Simulation summary

compound & symmetry & system & method & WF [eV] \\
\hline
W$_5$Ta & Cmmm & (100) face & DFT-r2SCAN & 4.81 \\
CoY$_6$Te$_2$ & Amm2 & (010) face & DFT-r2SCAN & 2.99 \\
NiNb$_2$Si$_2$ & C2/m & (001) face, nonmagnetic calculation & DFT-r2SCAN & 4.82 \\
Fe2Co3 & I4/mmm & (107) surface & DFT-r2SCAN & 4.61 \\
Sb$_3$Te$_2$ & P$\bar{3}$m1 & (0001) face & DFT-r2SCAN & 4.34 \\
Pd$_6$HfPr & P4/mmm & (112) face & DFT-r2SCAN & 4.15 \\
monoclinic Mo$_4$O$_{11}$ & - & (100) face & DFT-r2SCAN & 6.10 \\
Cu4Te5Se & Pmmn & (010) surface & DFT-r2SCAN & 4.68 \\
Pt$_3$NiSi$_4$ & P2$_1$/m & (10$\bar{2}$) face, nonmagnetic calculation & DFT-r2SCAN & 4.98 \\
Nb$_4$C$_2$P & Cmcm & (130) face & DFT-r2SCAN & 3.94 \\
Sn$_4$Rh$_4$Sr$_3$ & I$\bar{4}$3m & (110) face & DFT-r2SCAN & 2.75 \\
PdLiSi & P6$_3$/mmc & (10$\bar{1}$0) face & DFT-r2SCAN & 2.80 \\